Task: estimate the PBEsol result for AuCoTl3 [P3m1, #156].
Answer: density of states within about 0.2 eV of the Fermi level 0.408 states/eV per atom

Task: estimate the PBE result for Ag3Au [P63/mmc, #194].
Answer: density of states within about 0.2 eV of the Fermi level 0.296 states/eV per atom

Q: What does SCAN give for ordered Sn0.5Ge0.5 [Fmmm, #69] (strained +3.6% in shear between [100] and [010])?
A: The density of states within about 0.2 eV of the Fermi level is 0.380 states/eV per atom and the mean Fermi velocity is 9.021 10⁵ m/s.

Task: estimate the PBE result for InNbS4 [R-3m, #166] (at 5 GPa) (remark: doubtful).
Answer: density of states within about 0.2 eV of the Fermi level 0.480 states/eV per atom

Task: estimate the PW91 result for CoFe6Pt [P4/mmm, #123] (biaxially strained by -0.8% in the (100) plane).
Answer: density of states within about 0.2 eV of the Fermi level 0.646 states/eV per atom, spin polarisation near the Fermi level -34.07 % and largest spin moment on one atom 2.717 μB

Task: estimate the PBE result for rock-salt ZrC [Fm-3m] (+2.4% biaxial strain in the (110) plane, other dimensions held).
Answer: density of states within about 0.2 eV of the Fermi level 0.157 states/eV per atom and mean Fermi velocity 5.438 10⁵ m/s

Q: What does LDA give for Co2FePt [P2/m, #10] (strained +1.12% in shear between [010] and [100])?
A: The density of states within about 0.2 eV of the Fermi level is 0.988 states/eV per atom, the mean Fermi velocity is 2.892 10⁵ m/s, the spin polarisation near the Fermi level is -45.05 %, the largest spin moment on one atom is 2.556 μB, the energy relative to the unstrained cell is 0.615 meV/atom and the shear stress is 1.492 GPa.

Task: estimate the optB88-vdW result for Cu [Fm-3m, #225].
Answer: density of states within about 0.2 eV of the Fermi level 0.287 states/eV per atom and mean Fermi velocity 11.50 10⁵ m/s

Q: What does r²SCAN give for Br3K2 [R-3c, #167] (at 8 GPa) (remark: doubtful)?
A: The density of states within about 0.2 eV of the Fermi level is 0.469 states/eV per atom.

Task: estimate the PBE result for HfMoN2 [P-6m2, #187] (uniaxial strain ε = +1.6% along [1-100]).
Answer: density of states within about 0.2 eV of the Fermi level 0.444 states/eV per atom

When unstrained Mn3AlC (perovskite type, Pm-3m) is measured, the ordered moment is 1.25 μB (for Mn).
Q: What does PW91 give for antiperovskite Mn3AlC [Pm-3m] (on the lattice of Mn3ZnC)?
A: The density of states within about 0.2 eV of the Fermi level is 0.902 states/eV per atom, the spin polarisation near the Fermi level is -39.66 % and the largest spin moment on one atom is 1.418 μB.

Q: What does PBEsol give for La2NiVO6 [P4/mmm]?
A: The density of states within about 0.2 eV of the Fermi level is 0.343 states/eV per atom, the spin polarisation near the Fermi level is 51.09 % and the largest spin moment on one atom is 1.254 μB.

Task: estimate the r²SCAN result for BiO3Ti [R-3c, #167].
Answer: density of states within about 0.2 eV of the Fermi level 0.388 states/eV per atom

Task: estimate the optB88-vdW result for PbSiGe2 [P-4m2].
Answer: density of states within about 0.2 eV of the Fermi level 0.111 states/eV per atom, shear modulus (Hill average) 26.76 GPa, Young's modulus (Hill average) 67.51 GPa, elastic constant C11 86.23 GPa, elastic constant C12 22.47 GPa and elastic constant C13 33.69 GPa

Task: estimate the rSCAN result for HfTa2TiSi4 [R3m].
Answer: density of states within about 0.2 eV of the Fermi level 0.525 states/eV per atom

Task: estimate the LDA+SOC result for AgW [Pm-3m, #221].
Answer: density of states within about 0.2 eV of the Fermi level 1.188 states/eV per atom and mean Fermi velocity 3.523 10⁵ m/s